TiNi₂Al (Fm3̄m); PET-OMat-S (machine-learned potential); lowest Γ-point phonon frequency excluding acoustic modes (imaginary reported as negative) 107.9 1/cm
KBiZr2O6 (P4/mmm); r²SCAN; computed minimum direct band gap 3.072 eV